{"formula": "Si: the Si(001) surface with 1 Br, 1 Cl, 1 Si and 1 H added, structure 6e0ccf", "xc": "r2SCAN meta-GGA", "ΔE vs. initial structure [eV]": -0.88}